Formula & Symmetry & System & Functional & Remark & Result \\
\hline
Li$_{2}$ZnGeTe$_{4}$ & I$\bar{4}$2m & - & r²SCAN & - & cell volume per atom 29.5 Å^3/atom \\
Zr$_{2}$InAlC & P4/mmm & - & PET-OMAD-S (machine-learned potential) & - & elastic stiffness constant C$_{44}$ 76.44 GPa; Voigt-Reuss-Hill Poisson ratio ν$_{VRH}$ 0.286; polycrystalline P-wave velocity 5.750 km/s; shear sound speed (polycrystalline) 3.150 km/s; Debye temperature Θ$_{D}$ from the average sound velocity 407.2 K \\
AlMoSiN & P63mc & - & SCAN+rVV10 & - & ΔH$_{f}$ -0.09 eV per atom \\
HfAsN & P4/nmm & - & HSE06 & - & cell volume per atom 16.5 Å^3/atom \\
chalcopyrite ZnSnSb$_{2}$ & - & -3% [110] uniaxial strain & PBEsol & - & cell volume per atom 30.6 Å^3/atom \\
Zr2Pd4HgAu & Cmmm & - & LDA (VWN) & doubtful: it includes the strain energy of another functional's geometry & ΔE$_{mix}$ vs. I4/mmm ZrPd$_{2}$Au and I4/mmm ZrPd$_{2}$Hg -3.052 meV/atom \\
Gadox (Gd$_{2}$O$_{2}$S) & - & - & LDA & - & magnetic moment per atom 2.80 μB/atom \\
Na$_{4}$AuIBrCl & P2/m & - & r2SCAN+D4 & - & average electron effective mass 0.34 mₑ \\